Calculated properties

Calculations on Au2Ag6Bi (space group Immm) (at 1.5 GPa) with r²SCAN (remark: doubtful: the k-mesh, or the interpolation on it, may be too coarse) yield a lattice constant a of 3.077 Å, a lattice constant b of 8.861 Å, a lattice constant c of 12.23 Å and a longest distance from Bi to its first shell of neighbours of 3.077 Å. With PET-MAD-S 1.6 (machine-learned potential), we obtain for SrAu2GeO4 (space group No. 23) (uniaxially strained by -2% along [010]) an energy relative to the unstrained cell of 2.455 meV/atom and a uniaxial stress, positive in tension of -2.328 GPa.